[PBEsol] RuCo3Si4 (#146), +3% (10-10) biaxial strain: c lattice constant = 8.031 Å, D_calc = 6.953 g/cc, ⟨d_NN⟩ = 2.316 Å, minimum first-shell coordination distance d_min of Ru = 2.350 Å, longest Ru–neighbour distance in the first coordination sphere = 2.869 Å, out-of-plane strain normal to (10-10) = -2.265 %
[r2SCAN+D3(BJ)] GaBAsSb (#160) (remark: doubtful: it includes the strain energy of another functional's geometry): formation energy per atom = -0.01 eV/atom